Relaxed structures from a DFT study of one Cd atom on free-standing monolayer GaSe with one Se vacancy in the upper face

They can include metastable forms and reference structures, such as a clean host or a free molecule. Learned potentials proposed many of the starting structures, and made any amorphous part.

A slab (CdGa32Se31), relaxed in r2SCAN+rVV10:
64
Lattice="15.0029 0 0 -7.5014 12.9929 0 0 0 19" pbc="T T F"
Se -0.002 0.004 5.967
Se 7.5 0.005 6.229
Se -1.874 3.262 6.185
Se 1.871 3.263 6.184
Se 5.627 3.253 6.214
Se 9.373 3.253 6.214
Se -3.754 6.499 6.229
Se -0.002 6.508 6.193
Se 3.751 6.499 6.229
Se 7.5 6.498 6.215
Se -5.617 9.745 6.184
Se -1.87 9.744 6.193
Se 1.867 9.744 6.193
Se 5.614 9.745 6.184
Se -3.744 12.988 6.185
Se 3.742 12.988 6.185
Ga 1.812 1.051 7.255
Ga 13.187 1.051 7.257
Ga -0.001 4.346 7.35
Ga -3.742 10.825 7.349
Ga 3.739 10.825 7.349
Ga 7.5 10.902 7.254
Ga 5.611 1.086 7.367
Ga 9.389 1.086 7.367
Ga 3.743 4.322 7.367
Ga 7.5 4.334 7.378
Ga 11.258 4.322 7.368
Ga -1.868 7.588 7.367
Ga 1.865 7.587 7.367
Ga 5.631 7.595 7.368
Ga 9.369 7.595 7.368
Ga -0.002 10.821 7.367
Ga 1.598 0.927 9.703
Ga 13.407 0.922 9.705
Ga 7.498 11.145 9.701
Ga 5.574 1.088 9.799
Ga 9.427 1.088 9.799
Ga -0.002 4.324 9.78
Ga 3.726 4.29 9.799
Ga 7.5 4.334 9.812
Ga 11.275 4.289 9.799
Ga -1.87 7.586 9.801
Ga 1.867 7.586 9.8
Ga 5.651 7.626 9.8
Ga 9.349 7.626 9.8
Ga -3.761 10.835 9.78
Ga -0.002 10.823 9.8
Ga 3.757 10.835 9.779
Se 3.606 0.015 10.892
Se 7.5 0.006 10.936
Se 11.395 0.014 10.893
Se 1.813 3.121 10.893
Se 13.188 3.119 10.893
Se 3.751 6.498 10.937
Se 11.249 6.498 10.937
Se 5.706 9.867 10.894
Se 9.293 9.868 10.894
Se 5.614 3.245 10.968
Se 9.387 3.245 10.968
Se -0.002 6.484 10.96
Se 7.5 6.513 10.968
Se -1.89 9.756 10.96
Se 1.887 9.755 10.96
Cd 0.003 0.083 13.033

A slab (CdGa32Se31), relaxed in r2SCAN+rVV10:
64
Lattice="15.0029 0 0 -7.5014 12.9929 0 0 0 19" pbc="T T F"
Se 7.469 12.976 5.969
Se 1.841 3.243 6.188
Se 5.597 3.233 6.217
Se 9.344 3.233 6.217
Se 13.099 3.241 6.187
Se -0.032 6.487 6.196
Se 3.721 6.479 6.232
Se 7.47 6.478 6.217
Se 11.219 6.479 6.232
Se -1.9 9.724 6.196
Se 1.836 9.723 6.195
Se 5.583 9.725 6.186
Se 9.355 9.726 6.187
Se -3.774 12.968 6.188
Se -0.032 12.978 6.232
Se 3.711 12.967 6.185
Ga 1.78 1.029 7.253
Ga 13.156 1.03 7.26
Ga 7.469 10.881 7.26
Ga 5.582 1.066 7.371
Ga 9.36 1.065 7.37
Ga -0.033 4.325 7.352
Ga 3.713 4.303 7.371
Ga 7.471 4.315 7.38
Ga 11.228 4.302 7.371
Ga -1.898 7.567 7.37
Ga 1.835 7.567 7.37
Ga 5.602 7.575 7.37
Ga 9.339 7.575 7.371
Ga -3.773 10.804 7.352
Ga -0.032 10.801 7.369
Ga 3.709 10.805 7.351
Ga 1.583 0.915 9.703
Ga 13.377 0.897 9.707
Ga 7.464 11.139 9.707
Ga 5.547 1.069 9.802
Ga 9.398 1.067 9.801
Ga -0.032 4.303 9.782
Ga 3.698 4.271 9.802
Ga 7.472 4.315 9.815
Ga 11.247 4.268 9.802
Ga -1.901 7.566 9.803
Ga 1.837 7.566 9.802
Ga 5.622 7.608 9.801
Ga 9.318 7.608 9.802
Ga -3.792 10.815 9.782
Ga -0.032 10.803 9.803
Ga 3.726 10.815 9.782
Se 1.784 3.103 10.898
Se 13.16 3.096 10.895
Se 3.722 6.48 10.939
Se 11.218 6.478 10.939
Se 5.675 9.847 10.896
Se 9.26 9.851 10.894
Se -3.923 12.988 10.897
Se -0.03 12.979 10.939
Se 3.863 12.986 10.896
Se 5.585 3.226 10.971
Se 9.358 3.225 10.97
Se -0.032 6.463 10.962
Se 7.47 6.494 10.971
Se -1.921 9.736 10.962
Se 1.856 9.735 10.962
Cd 7.472 12.981 13.031

A slab (CdGa32Se31), relaxed in r2SCAN+rVV10:
64
Lattice="15.0029 0 0 -7.5014 12.9929 0 0 0 19" pbc="T T F"
Cd 7.499 10.539 5.542
Se -0.001 0.041 8.455
Se 3.754 0.031 8.679
Se 7.5 0.04 8.715
Se 11.246 0.031 8.678
Se -1.874 3.292 8.68
Se 1.871 3.292 8.681
Se 5.627 3.288 8.699
Se 9.373 3.288 8.698
Se -3.754 6.534 8.715
Se -0.001 6.542 8.677
Se 3.751 6.534 8.716
Se 7.5 6.534 8.696
Se -5.616 9.782 8.682
Se -1.869 9.779 8.678
Se 1.867 9.779 8.678
Se 5.613 9.782 8.682
Ga 1.809 1.082 9.756
Ga 13.191 1.083 9.755
Ga -0.001 4.382 9.837
Ga -3.736 10.86 9.842
Ga 3.733 10.86 9.841
Ga 7.5 10.944 9.752
Ga 5.612 1.123 9.854
Ga 9.388 1.123 9.854
Ga 3.744 4.357 9.856
Ga 7.5 4.371 9.861
Ga 11.255 4.357 9.855
Ga -1.868 7.622 9.852
Ga 1.865 7.622 9.853
Ga 5.632 7.625 9.858
Ga 9.368 7.625 9.858
Ga -0.001 10.855 9.853
Ga 1.613 0.964 12.206
Ga 13.386 0.966 12.205
Ga 7.501 11.185 12.204
Ga 5.578 1.124 12.285
Ga 9.422 1.124 12.285
Ga 3.728 4.327 12.286
Ga 11.272 4.328 12.285
Ga -0.001 4.362 12.264
Ga 7.5 4.372 12.297
Ga -1.869 7.621 12.286
Ga 1.867 7.621 12.286
Ga 5.651 7.657 12.288
Ga 9.349 7.656 12.288
Ga -3.754 10.869 12.269
Ga -0.001 10.857 12.286
Ga 3.752 10.87 12.269
Se 3.619 0.049 13.383
Se 7.5 0.04 13.422
Se 11.381 0.05 13.383
Se -1.819 3.165 13.377
Se 1.816 3.164 13.377
Se -3.753 6.533 13.423
Se -0.001 6.519 13.446
Se 3.751 6.534 13.424
Se -1.886 9.788 13.449
Se 1.884 9.788 13.449
Se -5.704 9.895 13.375
Se 5.702 9.896 13.375
Se 5.616 3.281 13.454
Se 9.385 3.281 13.454
Se 7.5 6.546 13.458

A slab (CdGa32Se31), relaxed in r2SCAN+rVV10:
64
Lattice="15.0029 0 0 -7.5014 12.9929 0 0 0 19" pbc="T T F"
Cd 5.441 11.807 5.567
Se 0.009 0.007 8.425
Se 11.241 -0.001 8.649
Se -1.872 3.256 8.647
Se 0.001 6.505 8.648
Se -5.618 9.746 8.648
Se -1.868 9.743 8.647
Se 1.868 9.741 8.643
Se 7.502 0.006 8.689
Se 1.876 3.256 8.655
Se 5.63 3.252 8.675
Se 9.374 3.252 8.673
Se -3.752 6.497 8.687
Se 3.755 6.496 8.69
Se 7.501 6.495 8.674
Se 5.619 9.739 8.65
Se -3.744 12.991 8.655
Ga 1.815 1.049 9.732
Ga 13.195 1.046 9.719
Ga 7.503 10.907 9.721
Ga 5.616 1.087 9.831
Ga 9.385 1.09 9.835
Ga 0 4.345 9.807
Ga 3.748 4.322 9.831
Ga 7.503 4.334 9.839
Ga 11.258 4.32 9.827
Ga -1.866 7.586 9.822
Ga 1.868 7.586 9.822
Ga 5.635 7.586 9.836
Ga 9.369 7.592 9.828
Ga -3.739 10.823 9.808
Ga 0.001 10.82 9.822
Ga 3.737 10.822 9.802
Ga 1.62 0.935 12.181
Ga 13.396 0.925 12.172
Ga 0.001 4.325 12.235
Ga -3.755 10.832 12.236
Ga 3.755 10.831 12.231
Ga 7.5 11.148 12.172
Ga 5.582 1.088 12.261
Ga 9.421 1.089 12.263
Ga 3.732 4.292 12.262
Ga 7.504 4.334 12.274
Ga 11.275 4.29 12.258
Ga -1.868 7.584 12.255
Ga 1.869 7.584 12.256
Ga 5.653 7.618 12.264
Ga 9.351 7.623 12.258
Ga 0.001 10.82 12.256
Se 11.386 0.011 13.345
Se 13.187 3.125 13.346
Se 5.702 9.86 13.345
Se 9.299 9.861 13.347
Se 3.622 0.011 13.354
Se 7.501 0.001 13.399
Se 1.819 3.132 13.353
Se 5.618 3.245 13.431
Se 9.389 3.247 13.433
Se -3.751 6.498 13.393
Se 0 6.483 13.416
Se 3.751 6.498 13.399
Se 7.505 6.51 13.433
Se -1.887 9.752 13.416
Se 1.888 9.753 13.416

A slab (CdGa32Se31), relaxed in r2SCAN+rVV10:
64
Lattice="15.0029 0 0 -7.5014 12.9929 0 0 0 19" pbc="T T F"
Se 1.835 3.377 6.936
Se -5.562 9.648 6.87
Se 5.493 9.714 6.935
Se -3.636 12.984 6.869
Se 3.709 6.519 7.015
Se 7.566 0.025 7.096
Se 5.612 3.27 7.071
Se 11.262 6.426 7.098
Se -0.042 6.493 7.112
Se 7.475 6.496 7.071
Se -1.89 9.752 7.064
Se 1.856 9.78 7.111
Se 11.294 0.006 7.172
Se 9.402 3.233 7.173
Se 13.142 3.206 7.174
Se -7.326 12.89 7.562
Ga -3.808 10.86 8.123
Ga 5.641 1.077 8.184
Ga 2.265 1.313 8.166
Ga 7.486 4.339 8.245
Ga 3.707 4.376 8.186
Ga -1.91 7.596 8.244
Ga 1.852 7.591 8.219
Ga 5.564 7.593 8.185
Ga 9.389 7.567 8.185
Ga 7.496 10.374 8.165
Ga -0.033 10.848 8.242
Ga 9.398 1.076 8.347
Ga 13.16 1.061 8.331
Ga 0.008 4.333 8.303
Ga 11.268 4.314 8.349
Ga 3.751 10.817 8.3
Ga 14.96 0.024 10.187
Ga 5.527 1.097 10.62
Ga 1.944 1.353 10.567
Ga 3.693 4.387 10.629
Ga 1.827 7.606 10.643
Ga 5.549 7.6 10.628
Ga 9.314 7.658 10.621
Ga 7.301 10.632 10.567
Ga -3.89 10.907 10.573
Ga 7.471 4.348 10.667
Ga -1.951 7.637 10.667
Ga -0.088 10.863 10.666
Ga 9.313 1.06 10.79
Ga -0.059 4.387 10.758
Ga 11.239 4.398 10.793
Ga 3.674 10.849 10.754
Cd 12.766 1.299 10.919
Se 7.363 0.027 11.838
Se 3.633 0.053 11.782
Se 5.562 3.271 11.768
Se 3.698 6.527 11.808
Se 7.449 6.539 11.768
Se -0.049 6.594 11.819
Se 11.159 6.604 11.84
Se 1.767 9.739 11.817
Se -2.014 9.825 11.764
Se 9.272 9.82 11.782
Se 9.327 3.276 11.875
Se 1.865 3.364 11.898
Se 5.52 9.696 11.897
Se -1.895 3.538 12.131
Se 3.495 12.866 12.122

A slab (CdGa32Se31), relaxed in r2SCAN+rVV10:
64
Lattice="15.0029 0 0 -7.5014 12.9929 0 0 0 19" pbc="T T F"
Se 0.278 0.147 6.73
Se 3.915 0.045 7.113
Se -1.904 3.448 7.092
Se 1.906 3.469 7.066
Se -5.492 9.742 7.054
Se -1.799 9.771 7.19
Se 3.659 12.869 7.225
Se 7.57 0.03 7.281
Se 5.649 3.335 7.263
Se 9.387 3.278 7.307
Se 0.007 6.582 7.302
Se 3.752 6.605 7.326
Se 7.438 6.586 7.338
Se 11.195 6.568 7.306
Se 1.908 9.732 7.378
Ga 2 1.256 8.093
Cd 13.31 1.062 8.219
Se 5.781 9.883 8.2
Ga -0.039 4.358 8.323
Ga -3.672 10.872 8.297
Ga 8.123 11.317 8.259
Ga 5.692 1.138 8.366
Ga 9.449 1.093 8.439
Ga 3.728 4.385 8.394
Ga 11.296 4.375 8.406
Ga -1.896 7.643 8.412
Ga 9.342 7.706 8.42
Ga -0.006 10.859 8.438
Ga 7.521 4.383 8.45
Ga 1.853 7.59 8.535
Ga 5.584 7.447 8.671
Ga 3.555 10.956 8.663
Ga 1.961 1.068 10.536
Ga 6.238 10.692 10.528
Ga -6.865 12.04 10.649
Ga -3.782 10.879 10.741
Ga 5.695 1.142 10.783
Ga 12.965 1.09 10.759
Ga 3.64 4.242 10.833
Ga -0.078 4.264 10.769
Ga 11.223 4.371 10.846
Ga -1.954 7.62 10.838
Ga 9.244 7.775 10.846
Ga 9.408 1.108 10.888
Ga 7.492 4.396 10.884
Ga -0.127 10.838 10.873
Ga 1.774 7.52 10.965
Ga 5.426 7.355 11.088
Ga 3.391 10.843 11.121
Se 3.795 0.076 11.845
Se 1.759 3.083 11.905
Se -5.78 10.036 11.891
Se 7.508 0.028 12.005
Se 13.094 3.218 12.035
Se 5.598 3.279 11.981
Se 9.361 3.285 12.025
Se -0.137 6.418 11.994
Se 11.135 6.592 11.958
Se -2.003 9.779 12.008
Se 7.496 6.544 12.109
Se 11.246 0.03 12.206
Se 3.538 6.289 12.177
Se 1.591 9.678 12.188
Se 5.18 9.492 12.27

A slab (CdGa32Se31), relaxed in r2SCAN+rVV10:
64
Lattice="15.0029 0 0 -7.5014 12.9929 0 0 0 19" pbc="T T F"
Se 1.839 3.349 7.007
Se -5.57 9.649 6.958
Se 5.519 9.724 7.007
Se -3.64 12.989 6.957
Se 7.502 0.022 7.13
Se 5.596 3.27 7.139
Se -1.873 3.395 7.07
Se 3.699 6.525 7.096
Se 7.467 6.511 7.14
Se 11.234 6.483 7.129
Se -1.903 9.759 7.132
Se 3.624 12.916 7.067
Se 9.378 3.247 7.175
Se -0.022 6.527 7.171
Se 1.837 9.749 7.172
Se -7.215 12.825 7.815
Ga -3.816 10.864 8.205
Ga 5.629 1.08 8.261
Ga 9.374 1.06 8.299
Cd 13.073 1.112 8.273
Ga 2.29 1.309 8.281
Ga -0.017 4.344 8.298
Ga 7.48 4.343 8.284
Ga 11.268 4.345 8.3
Ga 3.694 4.377 8.254
Ga -1.915 7.598 8.289
Ga 1.847 7.596 8.309
Ga 5.556 7.603 8.255
Ga 9.382 7.577 8.26
Ga 7.51 10.35 8.285
Ga 3.73 10.835 8.298
Ga -0.039 10.852 8.29
Ga 14.978 0.013 10.342
Ga 5.549 1.098 10.698
Ga 9.306 1.103 10.741
Ga 1.974 1.35 10.686
Ga 3.691 4.389 10.699
Ga 7.453 4.358 10.705
Ga 11.198 4.384 10.741
Ga -1.945 7.624 10.713
Ga 1.834 7.604 10.733
Ga 5.545 7.6 10.699
Ga 9.325 7.639 10.696
Ga 7.317 10.608 10.689
Ga -3.877 10.9 10.658
Ga -0.075 10.865 10.713
Ga -0.031 4.357 10.755
Ga 3.713 10.843 10.755
Ga 12.862 1.237 10.94
Se 5.567 3.276 11.838
Se 7.448 6.534 11.836
Se -1.989 9.809 11.826
Se 3.678 0.04 11.887
Se 7.428 0.033 11.885
Se 9.326 3.277 11.882
Se -0.067 6.548 11.875
Se 3.703 6.523 11.892
Se 11.187 6.545 11.886
Se 1.797 9.778 11.874
Se 9.305 9.787 11.886
Se -1.923 3.357 12.041
Se 1.861 3.383 11.982
Se 5.5 9.687 11.982
Se 3.635 12.979 12.043

A slab (CdGa32Se31), relaxed in r2SCAN+rVV10:
64
Lattice="15.0029 0 0 -7.5014 12.9929 0 0 0 19" pbc="T T F"
Se 5.619 3.246 7.111
Se 9.38 3.246 7.111
Se -1.872 3.269 7.079
Se 1.868 3.269 7.079
Se -3.751 6.498 7.101
Se -0.002 6.492 7.132
Se 3.747 6.498 7.101
Se 7.5 6.503 7.111
Se -5.608 9.74 7.079
Se -1.882 9.748 7.132
Se 1.878 9.748 7.132
Se 5.604 9.74 7.079
Se -3.738 12.978 7.079
Se -0.002 12.991 7.101
Se 3.734 12.978 7.079
Se 15.001 0 7.316
Ga 1.963 1.135 8.295
Ga 5.621 1.073 8.258
Ga 9.378 1.073 8.258
Ga 13.036 1.135 8.294
Ga -0.002 4.316 8.276
Ga 3.739 4.334 8.258
Ga 7.5 4.331 8.259
Ga 11.26 4.334 8.258
Ga -1.883 7.576 8.274
Ga 1.88 7.576 8.274
Ga 5.617 7.587 8.258
Ga 9.382 7.587 8.258
Ga 7.5 10.724 8.295
Ga -3.766 10.836 8.276
Ga -0.002 10.835 8.274
Ga 3.762 10.836 8.276
Ga 5.649 1.078 10.692
Ga 9.351 1.078 10.693
Ga 2.101 1.214 10.716
Ga 12.899 1.214 10.716
Ga -0.002 4.317 10.717
Ga 7.5 4.331 10.687
Ga 3.757 4.355 10.692
Ga 11.242 4.355 10.693
Ga -1.883 7.576 10.702
Ga 1.879 7.576 10.702
Ga 5.608 7.561 10.693
Ga 9.391 7.561 10.693
Ga 7.5 10.566 10.716
Ga -3.764 10.835 10.718
Ga -0.002 10.834 10.702
Ga 3.761 10.835 10.718
Cd 15.001 0 11.529
Se 5.627 3.25 11.842
Se 9.372 3.25 11.842
Se 7.5 6.494 11.842
Se 7.5 0 11.87
Se -1.913 3.325 11.921
Se 1.909 3.325 11.921
Se -0.002 6.498 11.852
Se 3.749 6.497 11.87
Se 11.25 6.497 11.87
Se -5.579 9.676 11.921
Se -1.876 9.744 11.852
Se 1.872 9.744 11.852
Se 5.576 9.676 11.921
Se -3.668 12.986 11.921
Se 3.665 12.986 11.921

A slab (CdGa32Se31), relaxed in r2SCAN+rVV10:
64
Lattice="15.0029 0 0 -7.5014 12.9929 0 0 0 19" pbc="T T F"
Se 0.152 0.089 6.621
Se 1.948 3.421 6.829
Se -3.564 12.972 6.829
Se -1.861 3.265 7.005
Se 5.702 3.294 7.048
Se 0.008 6.54 7.036
Se -1.836 9.732 7.036
Se -5.608 9.753 7.007
Se 11.231 6.487 7.128
Se 7.637 0.001 7.169
Se 9.4 3.2 7.187
Se 7.47 6.543 7.186
Se 3.818 6.614 7.169
Se 1.936 9.781 7.243
Se 5.627 9.852 7.361
Se 3.846 12.943 7.363
Ga 2.055 1.188 7.846
Ga 13.417 1.068 8.048
Ga 0.052 4.343 8.118
Ga -3.717 10.87 8.12
Ga 7.627 11.086 8.052
Ga 5.676 1.099 8.156
Ga 3.787 4.367 8.156
Ga -1.865 7.587 8.226
Ga 11.295 4.303 8.258
Ga 7.531 4.35 8.301
Ga 1.856 7.572 8.29
Ga 9.372 7.634 8.259
Ga -0.018 10.817 8.289
Ga 9.453 1.077 8.441
Ga 5.658 7.649 8.44
Ga 3.729 10.816 8.611
Ga 1.826 1.052 10.249
Ga 14.111 1.026 10.393
Ga 7.948 11.717 10.391
Ga 5.577 1.099 10.582
Ga -0.011 4.26 10.558
Ga 3.737 4.28 10.582
Ga -3.82 10.856 10.559
Ga 11.278 4.211 10.684
Ga 7.525 4.347 10.734
Ga 1.741 7.443 10.71
Ga -1.944 7.541 10.656
Ga 9.283 7.667 10.685
Ga -0.187 10.781 10.71
Ga 9.379 0.997 10.876
Ga 5.552 7.624 10.876
Ga 3.365 10.606 11.058
Se 3.621 0.058 11.63
Se 1.856 3.105 11.629
Se 13.248 2.961 11.702
Se 9.186 9.997 11.703
Se 5.608 3.24 11.787
Se -0.132 6.34 11.82
Se 3.645 6.37 11.84
Se 11.19 6.464 11.792
Se -2.078 9.711 11.82
Cd 5.764 11.987 11.785
Se -0.161 12.967 11.84
Se 9.397 3.235 11.914
Se 7.499 6.524 11.915
Se 1.466 9.51 11.984
Se 5.145 9.506 12.379
Se 3.305 12.697 12.379

A slab (CdGa32Se31), relaxed in r2SCAN+rVV10:
64
Lattice="15.0029 0 0 -7.5014 12.9929 0 0 0 19" pbc="T T F"
Se 1.844 3.347 7.008
Se -5.563 9.648 6.955
Se 5.525 9.723 7.007
Se -3.635 12.987 6.956
Se 7.507 0.018 7.128
Se 5.601 3.267 7.138
Se -1.868 3.391 7.066
Se 3.706 6.522 7.096
Se 7.473 6.509 7.139
Se 11.24 6.482 7.128
Se -1.897 9.757 7.131
Se 3.63 12.915 7.066
Se 9.382 3.245 7.174
Se -0.017 6.524 7.172
Se 1.844 9.746 7.172
Se -7.21 12.823 7.814
Ga -3.812 10.862 8.204
Ga 5.635 1.076 8.259
Ga 9.379 1.058 8.298
Cd 13.076 1.112 8.277
Ga 2.296 1.306 8.284
Ga -0.014 4.341 8.298
Ga 7.484 4.341 8.283
Ga 11.275 4.341 8.297
Ga 3.7 4.374 8.254
Ga -1.91 7.597 8.289
Ga 1.853 7.592 8.308
Ga 5.563 7.602 8.254
Ga 9.388 7.576 8.259
Ga 7.518 10.348 8.284
Ga -0.033 10.849 8.289
Ga 3.736 10.835 8.298
Ga 14.977 0.013 10.337
Ga 5.555 1.094 10.697
Ga 9.31 1.101 10.739
Ga 1.975 1.344 10.689
Ga 3.697 4.385 10.699
Ga 7.457 4.357 10.704
Ga 11.203 4.38 10.739
Ga -1.939 7.622 10.713
Ga 1.84 7.601 10.733
Ga 5.552 7.599 10.698
Ga 9.332 7.637 10.696
Ga 7.324 10.607 10.688
Ga -3.873 10.899 10.658
Ga -0.069 10.861 10.712
Ga -0.028 4.353 10.754
Ga 3.719 10.842 10.755
Ga 12.865 1.236 10.945
Se 5.572 3.272 11.837
Se 7.454 6.532 11.835
Se -1.983 9.807 11.825
Se 3.684 0.038 11.888
Se 7.434 0.029 11.885
Se 9.33 3.275 11.881
Se -0.062 6.545 11.874
Se 3.71 6.52 11.891
Se 11.193 6.541 11.884
Se 1.803 9.775 11.874
Se 9.311 9.784 11.888
Se -1.919 3.356 12.045
Se 1.865 3.381 11.981
Se 5.506 9.686 11.982
Se 3.638 12.978 12.045
